DFT results

AuAl (space group No. 129) by HSE (remark: doubtful: it includes the strain energy of another functional's geometry) → formation energy -0.39 eV per atom; vs measured: AuAl (phase not stated): formation enthalpy -77.4 kJ/mol, or -0.401 eV/atom (assumed ordered)
Fe2MnGeN (space group No. 140) by GGA-PBEsol → formation energy -0.32 eV per atom
Sc2IrPt (space group No. 123) by GGA-PBEsol → formation energy -1.11 eV per atom
Na6MgSn2 (space group C2/m) by HSE (remark: doubtful: it includes the strain energy of another functional's geometry) → formation energy -0.17 eV per atom
Bi2Si3S9 (space group P63/m) by LDA (remark: doubtful: it includes the strain energy of another functional's geometry) → formation energy -0.51 eV per atom
Co2PdPtNi8 (space group No. 12) by HSE (remark: doubtful) → formation energy -0.23 eV per atom
Ta4MnSi (space group P4/mcc) by GGA-PBEsol → formation energy -0.31 eV per atom
VMoSi2Ge2 (space group No. 39) by AM05 (remark: doubtful: it includes the strain energy of another functional's geometry) → formation energy -0.41 eV per atom
TiGeO4 (space group No. 12) by HSE → formation energy -2.41 eV per atom
La2Y3 (space group R-3m) by r²SCAN → formation energy 0.02 eV per atom
Pb3SnSe4 (space group No. 65) by LDA → formation energy -0.48 eV per atom
VTeI (space group No. 11) by rSCAN (remark: doubtful: it includes the strain energy of another functional's geometry) → formation energy -0.71 eV per atom
FeCo6Ni5 (space group No. 71) by r²SCAN → formation energy -0.03 eV per atom
Sn2Ge2SeTe3 (space group Cm) by PET-MAD-S 1.6 (machine-learned potential) → formation energy -0.18 eV per atom
LaNiPt3Ga6 (space group No. 187) by GGA-PBEsol → formation energy -0.73 eV per atom
Cs2NaLaBr4Cl2 (space group No. 139) by r²SCAN → formation energy -2.32 eV per atom
Sc4Pt3Ga (space group No. 166) by r2SCAN+SOC (remark: doubtful: it includes the strain energy of another functional's geometry) → formation energy -1.15 eV per atom
MnAu3 (space group I4/mmm) by r²SCAN → formation energy -0.23 eV per atom
Nb3Ga2C (space group P4132) by rVV10 → formation energy -0.40 eV per atom
CaMgTe2O8 (space group No. 164) by MACE-MPA-0+D3(BJ) (machine-learned potential) → formation energy -1.71 eV per atom
Ti2PS2 (space group No. 166) by rVV10 → formation energy -1.28 eV per atom
HfZrVS6 (space group No. 146) by rMS-RPBEl (remark: doubtful: it includes the strain energy of another functional's geometry) → formation energy -1.19 eV per atom
Co2Pd3Pt5Cu6 (space group No. 1) by PET-OMat-S (machine-learned potential) → formation energy -0.05 eV per atom
CsLiTeBr2Cl4 (space group No. 5) by GGA-PBEsol → formation energy -1.24 eV per atom
Ca2Pt2Ge (space group No. 43) by GGA-PBEsol → formation energy -0.93 eV per atom
Nb4Pt5 (space group No. 139) by r²SCAN → formation energy -0.54 eV per atom
ε-indium sulfide by r2SCAN+D4 → formation energy -0.83 eV per atom; vs measured: In2S3 (I41/amd): formation enthalpy -355.8 kJ/mol (298 K)
V2Al2B (space group No. 38) by GGA-PBEsol → formation energy -0.08 eV per atom
Sr7CaRu4Ga4 (space group No. 160) by HSE → formation energy -0.20 eV per atom
La2PtSe (space group No. 194) by vdW-DF2 (remark: doubtful: it includes the strain energy of another functional's geometry) → formation energy -1.65 eV per atom
W3MoC4 (space group No. 187) by HSE (remark: doubtful: it includes the strain energy of another functional's geometry) → formation energy -0.20 eV per atom
Na4H4Cl5F3 (space group Cm) by r²SCAN → formation energy -1.71 eV per atom